Simulation summary

## lanthanum yttrium sulfide (010) surface (#11), 11.9 Å film
r2SCAN+SOC results
calculated band-gap energy: 1.83 eV

## SrRhSn (100) surface (#129), 6.7 Å film
PBEsol+DMFT results
calculated band-gap energy: 0.00 eV